Calculated properties

ZrHfSiGe (space group Pmm2), on the lattice of ZrTiSiGe; r2SCAN meta-GGA; density of states within about 0.2 eV of the Fermi energy 0.348 states/eV per atom